HSE12s run on wurtzite indium mononitride finished: calculated band gap = 0.8 eV [observed: band gap 0.7 eV (wurtzite, 298 K, approximate)]
LDA run on RbLiI2 (space group Cmcm) finished: energy of formation = -1.6 eV per atom
GGA-PBEsol run on GaCsBr3 (space group No. 12) finished: hole mass (harmonic mean over directions) = 2.223 m_e, shear modulus (Hill average) = 2.90 GPa, Young's modulus (Hill average) = 7.67 GPa, Poisson's ratio (Hill average) = 0.320, longitudinal speed of sound in a polycrystal = 1.692 km/s
HSE run on ZnPt2ScLa (space group No. 119), -3% biaxial strain parallel to (001) finished: density of states within about 0.2 eV of the Fermi level = 0.473 states/eV per atom, energy relative to the unstrained cell = 17.06 meV/atom, mean in-plane stress, positive in tension = -4.814 GPa
SOGGA run on Al2CaSe4 (space group No. 82) (remark: doubtful: it relaxed to a cell whose proportions differ from the given one's by over 8%) finished: static permittivity = 11
PBEsol+DMFT run on TaZrVO6 (space group No. 102) finished: largest lasting moment of a d shell in the paramagnet = 1.942 μB, largest instantaneous moment of a d shell = 2.143 μB
LDA run on AlAgSTe (space group No. 24) finished: calculated smallest direct gap = 1.127 eV
optB88-vdW run on Zn2La3 (space group No. 139) (remark: doubtful: it includes the strain energy of another functional's geometry) finished: energy of formation = -0.3 eV per atom
GGA-PBEsol run on MgSrNF (space group R3m) (remark: doubtful) finished: hole mass (harmonic mean over directions) = 1.109 m_e
LDA run on LiCaIrH6 (space group F-43m) finished: calculated band gap = 3.2 eV
GGA-PBEsol run on Sn2Co2LaB (space group No. 123) (remark: doubtful: it relaxed to a cell whose proportions differ from the given one's by over 8%) finished: elastic constant C13 = 76.65 GPa, elastic constant C33 = 177.2 GPa, elastic constant C44 = 75.92 GPa, largest spin moment on one atom = 0.639 μB, Poisson's ratio (Hill average) = 0.283, longitudinal speed of sound in a polycrystal = 4.987 km/s
GGA-PBEsol run on Ti2WAl (space group P4/mmm) finished: density of states within about 0.2 eV of the Fermi level = 0.600 states/eV per atom, mean Fermi velocity = 3.904 10⁵ m/s, shear modulus (Hill average) = 79.46 GPa, Young's modulus (Hill average) = 203.5 GPa, elastic constant C11 = 254.8 GPa, elastic constant C12 = 117.2 GPa
PBEsol+SOC run on Pd4BaO8 (space group No. 166), in the unit cell of BaNi4O8 (remark: doubtful: a missing or small moment may come from starting with too little spin, or none) finished: density of states within about 0.4 eV of the Fermi level = 0.650 states/eV per atom
HSE run on Li4Cs2Br5Cl (space group No. 121) finished: energy of formation = -1.8 eV per atom
GFN1-xTB (tight binding) run on ZrTi3S8 (space group R-3m), at 3 GPa finished: lowest optical phonon at the zone centre (negative if imaginary) = -70.12 cm⁻¹
HSEsol run on MnNa3H6 (space group No. 148) (remark: without LO-TO splitting) finished: top optical phonon = 1797 cm⁻¹